Simulation summary

1. gaseous Sn(NHMe)(NEtMe), name: (ethylmethylamido)(methylamido)tin: ωB97M-V//ωB97X-D3(BJ) Sn 5p weight in the excess-electron MO of the relaxed anion 87 %, N 2p weight in the excess-electron MO of the relaxed anion 7 %, root-mean-square radius of the excess electron's orbital at the optimized anion geometry 2.4 Å
2. Gd- and F-doped o-ZrO$_{2}$ (Pca2₁), Gd on 3.12% of cation sites and F on 1.56% of anion sites, σ = 0, Zr$_{31}$GdO$_{63}$F SQS (one configuration), homogeneous P reversal through Pbcm, O anions traversing the metal planes: HSE06 on r2SCAN+rVV10 geometries (remark: not checked against measurements) barrier height for polarization switching 160.2 meV per formula unit
3. amorphous Si$_{3}$N$_{4}$, surface groups: 4.3 NH$_{2}$/nm² + 4.3 NH/nm², reaction [C6H4S]H* + RuO4 → [C6H4S]ORuO2(OH)* at a full inhibitor layer of benzenethiol (bound by PhSH + NH2* → C6H5S* + NH3; 3.4 per nm²), less one molecule per cell,, 1.16 nm² slab cell, gas phase at 10 Pa: transition-state theory on r2SCAN+rVV10 (remark: not checked against measurements; from a constrained structure, not a true saddle; its edge-sharing tetrahedra may be unusually reactive; one patch of a glass that a learned potential made; the slab has a lower form; the true top may be higher; with estimated vibrations) log10(r$_{net}$ / s⁻¹) per site at 150 °C, competing reactions neglected -4.3, log10(r$_{net}$ / s⁻¹) per site at 250 °C, competing reactions neglected -3.5, log10(r$_{net}$ / s⁻¹) per site at 350 °C, competing reactions neglected -2.9
4. 4H-silicon carbide, B substituting for Si next to the F interstitial, ground-state configuration in each charge state: hybrid DFT (HSE06) (remark: not checked against measurements) formation energy change ΔE$_{form}$ of the defect in charge state 0 for a -1.5% hydrostatic change in cell volume 85 meV, formation energy change ΔE$_{form}$ of the defect in charge state 0 for a +1.5% hydrostatic change in cell volume -84 meV, change in defect formation energy at -2% biaxial strain in the (001) plane for charge state 0 -346 meV, change in defect formation energy at +2% biaxial strain in the (001) plane for charge state 0 299 meV, ΔE$_{form}$ (-1% strain, uniaxial stress ∥ [100], q = 0, most stable orientation) -78 meV, ΔE$_{form}$ (+1% strain, uniaxial stress ∥ [100], q = 0, most stable orientation) 52 meV
5. Hf$_{0.75}$Zr$_{0.25}$O$_{2}$, polar orthorhombic Pca21 structure, O sublattice 4.69% vacant with no charge compensation, σ = 0, Hf$_{24}$Zr$_{8}$O$_{61}$ SQS (one configuration), homogeneous P reversal through Pbcm, O anions traversing the metal planes: r2SCAN+rVV10 (remark: not checked against measurements) barrier height for polarization switching 134.9 meV per formula unit, energy of the switched state relative to the initial state, with the dopant sites unchanged 10.7 meV per formula unit, P$_{sp}$ (half the switching charge along c) 65.9 μC cm⁻²
6. H atom loss from gaseous WHF$_{5}$ to form WF$_{5}$: CCSD(T)//ωB97X-D3(BJ) (remark: not checked against measurements) bond dissociation energy at 0 K 1.99 eV
7. gas-phase reaction Hf(OEt)4 → Hf(OH)(OEt)3 + C2H4: ωB97M-V//PBE0-D3(BJ) (remark: not checked against measurements) enthalpy of activation, ΔH‡, at T = 298 K for one step 274.9 kJ mol⁻¹, ΔG‡ (298 K, 1 bar), one step 276 kJ mol⁻¹, ΔG‡ (500 K, 1 bar), one step 275 kJ mol⁻¹, ΔG‡ (700 K, 1 bar), one step 275 kJ mol⁻¹
8. reaction Rh(Me-amd)* → Rh(CH3NC(CH3)NCH2)* + H* on Rh(111), Me-amd: N,N'-dimethylacetamidinate: r2SCAN+rVV10//rev-vdW-DF2 (remark: this method puts whole depositions too far uphill; the slab's lower magnetic state isn't used) energy change of the surface reaction, each species adsorbed on its own -0.45 eV
9. amorphous In-Ga-Zn oxide (In:Ga:Zn = 1:1:2), O atom (bonded to 1 Ga and 2 Zn; to 1 In, 1 Ga and 2 Zn without the defect; 2.38 Å from the defect) at an O vacancy holding two H (charge +2; as one H on metal and a hydroxyl; the missing O was bonded to 1 In, 1 Ga and 2 Zn; nearest metals In at 2.0 Å, Zn at 2.2 Å, Zn at 2.4 Å, Ga at 2.6 Å and Zn at 3.5 Å): DFT (r2SCAN) (remark: not checked against measurements; a learned potential made the glass; includes a lasting rearrangement of the glass; without the cell's charged background, about 0.2 eV higher per unit of positive charge; with the core hole its sign may differ) O 1s BE shift (initial state only) vs. mean O BE of the defect-free film 0.16 eV, O 1s binding energy shift in the initial-state approximation, relative to the same atom without the defect -0.64 eV
10. bare Cu(111) slab, reaction HexSH → SH* + C6H13* (HexSH = hexanethiol), cell footprint 0.88 nm²: optB88-vdW//r2SCAN+rVV10 (remark: r2SCAN+rVV10 missed its lab check on barriers; crowded by its periodic images) energy barrier with respect to the adsorbed state 1.05 eV, transition-state energy relative to the separated reactants -0.17 eV
11. Y–Hf pair (neutral atoms, isolated), zero of energy at infinitely separated atoms, lowest electronic state obtained: scalar-relativistic PBE0 (remark: not checked against measurements; lacks spin-orbit coupling, which matters here) interaction energy at a separation of 1.1 Å 139.9 eV, interaction energy at a separation of 1.2 Å 90.03 eV, interaction energy at a separation of 1.3 Å 58.36 eV, interaction energy at a separation of 1.4 Å 37.80 eV, interaction energy at a separation of 1.5 Å 24.14 eV, interaction energy at a separation of 1.6 Å 15.13 eV
12. bare Ru(0001), reaction [C5H14NSi]* + Ta(NMe2)5 → NMe2* + [C5H14NSi]Ta(NMe2)4* (Ta(NMe2)5 = pentakis(dimethylamido)tantalum) at a full inhibitor layer of (dimethylamino)trimethylsilane (bound by SiMe3(NMe2) → SiC5H14N* + ½ H2; 1.9 per nm²), less one molecule per cell,, 1.57 nm² cell: optB88-vdW//r2SCAN+rVV10 (remark: not checked against measurements; from a constrained structure, not a true saddle) transition-state energy relative to the separated reactants 1.99 eV, energy barrier with respect to the adsorbed state 3.55 eV
13. unsupported 5-cation-layer (111) slab cleaved from ferroelectric o-HfO$_{2}$ (Pca21), polar axis [001], NH occupying surface O sites at a coverage of 4 per 45 Å² on each face: r2SCAN+rVV10 (remark: not checked against measurements) bulk-referenced out-of-plane strain between cation planes 1 and 2 (labeled from the face with positive bound polarization charge) -0.3 %, bulk-referenced out-of-plane strain between cation planes 2 and 3 (labeled from the face with positive bound polarization charge) 0.9 %, bulk-referenced out-of-plane strain between cation planes 3 and 4 (labeled from the face with positive bound polarization charge) 0.7 %, bulk-referenced out-of-plane strain between cation planes 4 and 5 (labeled from the face with positive bound polarization charge) -1.5 %
14. wurtzite GaN in which Be replaces 8.33% of the cations and O replaces 8.33% of the anions, fully relaxed, single Ga$_{44}$Be$_{4}$N$_{44}$O$_{4}$ SQS, single domain: DFT (LDA) (remark: the same calculation in r2SCAN+rVV10 missed its lab check) piezoelectric tensor component d$_{33}$ 2.6 pm/V, piezoelectric tensor component d$_{31}$ -1.1 pm/V, piezoelectric tensor component d$_{15}$ -2.2 pm/V, d33,f (clamped film, along c) 2.07 pm/V
15. interstitial H near the interface of amorphous Al2O3 on amorphous InGaZn4O7, 4.0 Å into the amorphous Al2O3 from interface 1, bonded to 1 O at charge +1, bonded to 2 Al at charge -1, Fermi level at the VBM of amorphous InGaZn4O7, against H2 molecules: DFT (r2SCAN) (remark: one site in one model; not checked against measurements) defect formation energy E$_{f}$ for q = +1 -1.90 eV, defect formation energy E$_{f}$ for q = -1 3.76 eV
16. dissociation of adsorbed CH$_{3}$N(CH$_{3}$)CH$_{2}$CHN(CH$_{3}$)CH$_{3}$ into adsorbed CH$_{3}$N(CH$_{3}$)CH$_{2}$CN(CH$_{3}$)CH$_{3}$ and H on the Al/Ni-terminated NiAl(110) surface: optB88-vdW//rev-vdW-DF2 (remark: the same calculation in rev-vdW-DF2 missed its lab check) transition-state energy relative to the adsorbed reactant 0.97 eV